Calculated properties

orthorhombic NaH2AlCO5 in Imma (-2% uniaxial strain along [001]) was studied in GGA-PBEsol, where its computed lowest direct bandgap equals 5.181 eV.

Within GGA-PBE, cubic Ba2BiTaO6 is found to have a unit cell dimension a of 8.675 Å, a D_calc of 7.739 g/cm³, a mean nearest-neighbour (NN) spacing of 2.250 Å, a shortest bond length from Bi to its first coordination sphere of 2.335 Å and a distance from bismuth to the furthest atom in its first coordination sphere of 2.335 Å.

Within MS2, rhombohedral ScGa2AlO6 (scandium gallium aluminum oxide) in R3 (-1.5% biaxial strain in the (0001) plane) (remark: doubtful) is found to have an orientationally averaged effective hole mass (harmonic average) of 2.017 m_e.

Within r2SCAN+D3(BJ), monoclinic Sn2GeSiO8 in P2/m (+2.25% biaxial strain in the (001) plane) is found to have a me* of 0.22 m_e.

Sr2TiNbO6 in P4/mmm (+1.2% uniaxial strain along [001]) was studied in GGA-PBE, where its near-Fermi-level density of states (DOS, window half-width ≈ 0.2 eV) equals 0.192 states/eV per atom.

Within GGA-PBEsol, monoclinic TiPtIr2Si4 (titanium platinum iridium silicide) in Pm (-3% uniaxial strain along [001]) is found to have a unit cell dimension a of 5.442 Å, a lattice constant b of 3.637 Å, a cell length c of 5.928 Å, a D_calc of 10.47 g/cm³, a mean nearest-neighbour (NN) spacing of 2.420 Å and a shortest bond length from Ir to its first coordination sphere of 2.358 Å.

rhombohedral potassium niobate in R3m was studied in GW (G0W0@PBEsol), where its computed band-gap energy equals 4.15 eV.

Within LDA, cubic Sc3BSn in Pm-3m (-1% uniaxial strain along [111]) is found to have a min. optical phonon freq. at Γ (imag. as negative) of 129.1 1/cm.